Calculated properties

At the DFT (PBEsol) level, a (010)-oriented slab of Co1 Fe1 (~10 Å thick ({110} of the parent cubic lattice)) shows a net spin moment of 2.24 μB per atom.